Calculated properties

bare α-Al2O3(0001), surface Al atom (bonded to 3 O, and to Br of the adsorbate; 0.5 Å above the adsorbate-free surface's top heavy atom) beside reacted SiBr4 (split into Br3Si (on Al and O) and Br (on Al)), coverage 0.73 per nm² by PBEsol ΔSCF on r²SCAN+rVV10 geometries (remark: its lab check passed, but had no case like this; other products may be lower) → core-level Al 2p3/2 binding-energy shift (relative to the substrate's own line) -0.70 eV